- clean Mo(110) compared with amorphous Ta2O5 with an OH density of 4.7 nm⁻², initial uptake of MoCl5 after the inhibitor aniline (100 Pa; a layer with a one-molecule gap in each cell wherever it stays), precursor pressure at the surface 10 Pa: transition-state theory on optB88-vdW//r²SCAN+rVV10 (no better than guessing on published processes) (remark: r2SCAN+rVV10 missed its lab check on sticking probabilities; first steps on ideal surfaces, not a film's selectivity; one patch of a glass that a learned potential made; the slab has a lower form; this approach missed its lab check on selectivity; uptake on Mo(110) may be too high; uptake on Ta2O5 may be too low) log10 of the uptake rate on Mo(110) over that on Ta2O5 (400 °C) 2.7, log10 of the uptake rate on Mo(110) over that on Ta2O5 (550 °C) 2.9